Computed values

| formula | space group | case | method | remark | result |
|---|---|---|---|---|---|
| tetragonal Ca4Al5NiO13 | #112 | pair in the middle configuration | r2SCAN meta-GGA | - | net spin magnetisation per cell 6 μB; max. atomic spin moment ms 1.974 μB |
| tetragonal Mg2HgZnTe4 | #115 | Ga_{Hg}, 1 out of 4 | DFT (PBEsol) | doubtful | net spin magnetisation per cell 0.248 μB; max. atomic spin moment ms 0.048 μB |
| Sc2InAlN4 | Pmm2 | C substituting for N (site 1 of 8), 6.25% C | Hartree-Fock | doubtful: a hybrid seldom loses a moment, so this one has probably kept a false state from its start | net spin magnetisation per cell 0.000 μB; max. atomic spin moment ms 0.001 μB |
| SrWO4 | C2/c | In substituting for W, 1 in 4 | r2SCAN+rVV10 | - | net spin magnetisation per cell 3 μB; max. atomic spin moment ms 0.798 μB |
| tetragonal SnCr2Te4 | #141 | neutral Te_{Cr}, 28-atom host supercell | MS0 | - | net spin magnetisation per cell 22 μB; max. atomic spin moment ms 3.355 μB |
| B2O3-II | - | Br_{O} (3-fold site), 1 out of 18 | TASK | - | net spin magnetisation per cell 0.998 μB; max. atomic spin moment ms 0.298 μB |
| rhombohedral CaPuO4 | #166 | neutral Ca_{Pu}, 24-atom host supercell | PBEsol+U | - | net spin magnetisation per cell 3.006 μB; max. atomic spin moment ms 1.379 μB |
| In2Al3P2As3 | Cm | neutral P vacancy (next to 2 Al and 2 In), 30-atom cell | DD-RSH-CAM | doubtful | net spin magnetisation per cell 1 μB |
| rhombohedral HfGe4SiN8 | #160 | neutral V_{Ge} (4-fold site), 28-atom host supercell | r2SCAN meta-GGA | doubtful | net spin magnetisation per cell 4 μB |
| rhombohedral CaSnN2 | #166 | neutral Ca_{Sn}, 28-atom host supercell | r2SCAN+D3(BJ) | - | net spin magnetisation per cell 1.931 μB; max. atomic spin moment ms 0.166 μB |
| monoclinic PdSiS2Se | #12 | Bi_{Se}, 1 out of 6 | rVV10 | - | net spin magnetisation per cell 1 μB; max. atomic spin moment ms 0.168 μB |
| monoclinic AlNbO4 | C2/m | Se substituting for Al, 1 in 6 | r2SCAN meta-GGA | - | net spin magnetisation per cell 1 μB; max. atomic spin moment ms 0.349 μB |